HSE06 predicts that zirconium dichloride (space group P63/mmc) has a theoretical band gap of 1.40 eV. r2SCAN+D4 gives HfGe2F8 (space group C2/m) a theoretical band gap of 5.31 eV. HSE06 gives Sc2TeS2 (space group Immm) a theoretical band gap of 1.57 eV. r2SCAN gives Sc4Te3S2 (space group C2/m) a theoretical band gap of 0.00 eV. HSE06 predicts that LaBN2 (space group R-3c) has a theoretical band gap of 3.09 eV. GW (G₀W₀@r2SCAN) gives cubic zinc sulfide (start: r²SCAN) a theoretical band gap of 3.73 eV. In the lab, ZnS (F-43m) shows a band gap of 3.66 eV (zincblende, 300 K, direct). HSE06 gives SrB4Se7 (space group Pmn21) a theoretical band gap of 3.16 eV. HSE06 predicts that the gallium aluminum phosphide GaAl2P3 (space group Cc) has a theoretical band gap of 2.28 eV. r2SCAN predicts that K2MgS2 (space group Ibam) has a theoretical band gap of 3.46 eV. HSE06 gives the aluminum vanadium oxide AlV3O9 (space group C2/c) a theoretical band gap of 3.90 eV. HSE06 predicts that hexagonal elpasolite AlNaCs2F6 has a theoretical band gap of 9.20 eV. HSE06 predicts that the indium gallium aluminum oxide InGa2AlO6 (space group Pna21) has a theoretical band gap of 4.22 eV. G0W0 with spin-orbit coupling gives the sodium barium tantalum oxide NaBa3TaO6 (space group R-3c) a theoretical band gap of 5.41 eV. HSE06 gives C4S6 (space group P21/c) a theoretical band gap of 2.33 eV. HSE06 predicts that the calcium magnesium oxide Ca3MgO4 (space group Cmmm) has a theoretical band gap of 5.61 eV. HSE06 predicts that the thallium magnesium telluride Tl2MgTe2 (space group Ibam) has a theoretical band gap of 1.80 eV.